DFT results

the reaction CHNH* → HCN* + H* on Mo(321) / RPBE//rev-vdW-DF2 (remark: not checked against measurements) / reaction energy at infinite separation of the adsorbed species: -0.81 eV
clean W(110) surface, reaction [C2H5O]* + Mo(NtBu)2(NMe2)2 → NMe2* + [C2H5O]Mo(NtBu)2(NMe2) (Mo(NtBu)2(NMe2)2 = bis(tert-butylimido)bis(dimethylamido)molybdenum) at a full inhibitor layer of ethanol (bound by EtOH → C2H5O* + ½ H2; 6.7 per nm²), less one molecule per cell,, 1.48 nm² cell / optB88-vdW//r2SCAN+rVV10 (remark: not checked against measurements; the reference layer relaxed to a lower form; the separated products may be too high) / overall energy change of reaction from isolated reactants to isolated products: 0.99 eV